Q: What does PBEsol+DMFT give for Zr₅RuCo₄ [P4/mmm]?
A: The calculated energy band gap is 0.00 eV.